Calculated properties

cubic Cu (Fm3̄m, #225), substitutional Mn on the Cu site at the 1/2⟨110⟩ edge dislocation, 1/2⟨110⟩(111) slip system, dislocation line along ⟨112⟩, one defect every 8.7 Å along the dislocation
functional: RPBE on PBEsol geometries
remark: the same calculation in r2SCAN missed its lab check
segregation energy to the dislocation, sign chosen so that positive means attraction: 0.10 eV

cubic Si (Fd3̄m, #227), vacant Si site at the Frank partial that borders an inserted extra plane, Burgers vector 1/3⟨111⟩, line along ⟨110⟩, fault plane (111), core structure: 5/7 ring, with every atom fourfold, one defect per 15.4 Å of line
functional: r²SCAN
remark: this method missed its lab check
defect–dislocation interaction energy at defect charge q = 0, with attraction counted as positive: 2.67 eV
defect–dislocation interaction energy at defect charge q = +1, with attraction counted as positive: 2.83 eV

cubic Ir (Fm3̄m, #225), substitutional Ru on the Ir site at the 1/2⟨110⟩ edge dislocation, 1/2⟨110⟩(111) slip system, dislocation line along ⟨112⟩, one defect every 9.4 Å along the dislocation
functional: RPBE on PBEsol geometries
remark: the same calculation in r2SCAN missed its lab check in other metals
segregation energy to the dislocation, sign chosen so that positive means attraction: 0.07 eV

cubic Al (Fm3̄m, #225), substitutional Mn on the Al site at the 1/2⟨110⟩ edge dislocation, 1/2⟨110⟩(111) slip system, dislocation line along ⟨112⟩, one defect every 9.8 Å along the dislocation
functional: RPBE on PBEsol geometries
remark: the same calculation in r2SCAN missed its lab check
segregation energy to the dislocation, sign chosen so that positive means attraction: 0.09 eV